First-principles data

formula	symmetry	case	method	remark	result
Cs2F2GaH4Li	#12	-1% uniaxial strain parallel to [001]	DFT-PBEsol	-	unit-cell edge length a 10.62 Å; b lattice parameter 6.027 Å; length of lattice vector c 4.908 Å; theoretical density 4.064 g cm⁻³; nearest-neighbor distance averaged over all atoms 2.048 Å; distance from hydrogen to the closest atom in its first coordination shell 1.722 Å
BaLi2	#191	-	PBE+D3(BJ)	-	mean atomic volume 35.3 Å^3/atom
Bi2NbS14SbY4	#12	-	DFT-PBEsol	-	calculated bandgap 0.00 eV
zinc metastannate	#12	sheared by +1.5% between the [100] and [010] axes	DFT-PBE	-	nearest-neighbor distance averaged over all atoms 1.988 Å; distance from tin to the closest atom in its first coordination shell 2.003 Å; longest Sn–neighbour distance in the first coordination sphere 2.230 Å
Si4TaTi3	#47	+2.4% isotropic strain within the (100) plane	DFT (LDA)	-	density of states within about 0.2 eV of the Fermi energy 0.606 states/eV per atom; energy difference ΔE with respect to the unstrained lattice 10.96 meV per atom; mean in-plane normal stress in the tension-positive convention 5.212 GPa
Ta3Hg	Pm-3m	-	PET-OMAD-S (machine-learned potential)	doubtful: the cell is unstable against strain in DFT	G_Hill 42.38 GPa; VRH Young's modulus 118.0 GPa; single-crystal elastic constant C11 194.7 GPa; single-crystal elastic constant C12 175.3 GPa; single-crystal elastic constant C44 99.56 GPa; Poisson's ratio (Voigt–Reuss–Hill average) 0.392
MgHgZn3Te5	R3m	-	DFT-PBE	-	hole effective mass (harmonic mean over directions) 0.160 m₀
Mo4SSe7	#8	+1.6% uniaxial strain parallel to [010]	GFN1-xTB (tight binding)	doubtful: it relaxed to a cell whose proportions differ from the given one's by over 8%	hole effective mass (harmonic mean over directions) 1.235 m₀; energy difference ΔE with respect to the unstrained lattice 1.847 meV per atom; uniaxial normal stress (compression negative) 1.813 GPa
strontium hexaboride	#221	-	AM05	-	mean atomic volume 10.4 Å^3/atom
Cu3Se2	#99	using the Cu3Te2 cell parameters	DFT-PBEsol	-	density of states within about 0.2 eV of the Fermi energy 0.613 states/eV per atom
Al2B2GaN5	#160	R3m-type order, 12% pairs of dissimilar atoms	HSEsol	doubtful: it includes the strain energy of another functional's geometry	configurational energy relative to the ordered R3m structure containing 25% unlike pairs -4.796 meV per atom
Na2S4W	#227	-	DFT-PBE	-	mean atomic volume 25.2 Å^3/atom